* dangling bond on Si back-bonded to one Ge, one O and one Si near the interface between SiO2 and Si0.5Ge0.5(001) strained to the Si lattice, 0.7 Å into the Si0.5Ge0.5 from interface 2, total charge 0, reaction: Si-H + H2O → Si-OH + H2: RPBE (remark: one path at one site in one model; an end point may not be fully relaxed; not checked against measurements) E(initial) w.r.t. isolated passivated site (q = 0) + gas-phase H2O 0.79 eV, TS energy vs. isolated neutral passivated site + H2O(g) 2.34 eV, ΔE of the final state (reference: passivated site alone at q = 0 and free H2O) 0.98 eV